DFT results

1. tetragonal BaCdAsF (No. 129), conduction electrons: r2SCAN+SOC thermopower S with 1e+18 carriers/cm³ at room temperature -369 μV/K, thermopower S with 1e+19 carriers/cm³ at room temperature -183 μV/K, thermopower S with 1e+20 carriers/cm³ at room temperature -56 μV/K
2. trigonal Mg2TeSe (No. 156), p-type carriers: r2SCAN+SOC thermopower S with 1e+18 carriers/cm³ at room temperature 498 μV/K, thermopower S with 1e+19 carriers/cm³ at room temperature 303 μV/K, thermopower S with 1e+20 carriers/cm³ at room temperature 123 μV/K, thermopower S with 1e+21 carriers/cm³ at room temperature 25 μV/K
3. orthorhombic CaRh2B2 (No. 70), conduction electrons: r2SCAN+SOC (remark: The undoped crystal's own electrons and holes change the coefficient by 10 μV/K or more up to 10²¹ per cm³ at 300 K, up to 10²¹ at 600 K and up to 10²¹ at 900 K, and the second set's often at heavier doping and lower temperature too. Those values, of which some even have their sign reversed, hang on the overlap, and on giving electrons and holes the same relaxation time. r2SCAN can close a real gap. HSE06 gives these bands no gap) thermopower S with 1e+18 carriers/cm³ at room temperature 8 μV/K, thermopower S with 1e+19 carriers/cm³ at room temperature 8 μV/K, thermopower S with 1e+20 carriers/cm³ at room temperature 7 μV/K, thermopower S with 1e+21 carriers/cm³ at room temperature 2 μV/K
4. tetragonal ZrOS (P4/nmm), electrons: HSE06+SOC thermopower S with 1e+18 carriers/cm³ at room temperature -384 μV/K, thermopower S with 1e+19 carriers/cm³ at room temperature -195 μV/K, thermopower S with 1e+20 carriers/cm³ at room temperature -59 μV/K